Computed values

F6HgRb2Zn (space group Fm-3m) by DFT (r2SCAN) -> electron occupation of the 4p subshell per rubidium atom 6.0, VBM-referenced center of mass of the occupied Rb 4p partial DOS -8.46 eV, electron occupation of the 5d subshell per mercury atom 9.9, VBM-referenced center of mass of the occupied Hg 5d partial DOS -4.37 eV, electron occupation of the 3d subshell per zinc atom 9.9, VBM-referenced center of mass of the occupied Zn 3d partial DOS -3.45 eV
Ir3PtSn4Sr2 (space group P-4m2) by DFT (r2SCAN) -> electron occupation of the 5d subshell per iridium atom 8.3, normalized first moment of the occupied Ir 5d projected density of states about E_F -2.49 eV, electron occupation of the 5d subshell per platinum atom 9.1, normalized first moment of the occupied Pt 5d projected density of states about E_F -3.55 eV, electron occupation of the 5s subshell per tin atom 1.5, normalized first moment of the occupied Sn 5s projected density of states about E_F -7.98 eV
Co2GaHf (space group Fm-3m) by DFT (r2SCAN) -> electron occupation of the 3d subshell per cobalt atom 7.8, normalized first moment of the occupied Co 3d projected density of states about E_F -2.27 eV, electron occupation of the 5d subshell per hafnium atom 3.3, normalized first moment of the occupied Hf 5d projected density of states about E_F -2.94 eV, electron occupation of the 4s subshell per gallium atom 1.1, normalized first moment of the occupied Ga 4s projected density of states about E_F -7.70 eV
MgNb3Ru4 (space group I4/mmm) by DFT (r2SCAN) -> electron occupation of the 4d subshell per niobium atom 4.0, normalized first moment of the occupied Nb 4d projected density of states about E_F -3.54 eV, electron occupation of the 4d subshell per ruthenium atom 7.4, normalized first moment of the occupied Ru 4d projected density of states about E_F -3.31 eV
C14H8F6N2 (space group P2_1/c) by r²SCAN+rVV10 -> electron occupation of the 2p subshell per fluorine atom 5.1, VBM-referenced center of mass of the occupied F 2p partial DOS -6.10 eV
Li3NaNiO6Te (space group C2) by r²SCAN+U -> electron occupation of the 3d subshell per nickel atom 8.2, VBM-referenced center of mass of the occupied Ni 3d partial DOS -2.44 eV, electron occupation of the 5s subshell per tellurium atom 0.7, VBM-referenced center of mass of the occupied Te 5s partial DOS -9.33 eV, electron occupation of the 5p subshell per tellurium atom 1.3, VBM-referenced center of mass of the occupied Te 5p partial DOS -5.47 eV
Au2MgSi2Sr (space group P-3m1) by DFT (r2SCAN) -> electron occupation of the 5d subshell per gold atom 9.6, normalized first moment of the occupied Au 5d projected density of states about E_F -5.65 eV, electron occupation of the 3p subshell per silicon atom 3.6, normalized first moment of the occupied Si 3p projected density of states about E_F -3.19 eV
CeRb3S8Sm3 (space group R-3m) by r²SCAN+rVV10 -> electron occupation of the 4p subshell per rubidium atom 6.0, VBM-referenced center of mass of the occupied Rb 4p partial DOS -9.80 eV, electron occupation of the 5d subshell per cerium atom 2.1, electron occupation of the 4f subshell per cerium atom 1.0, VBM-referenced center of mass of the occupied Ce 4f partial DOS -0.48 eV, electron occupation of the 5d subshell per samarium atom 1.8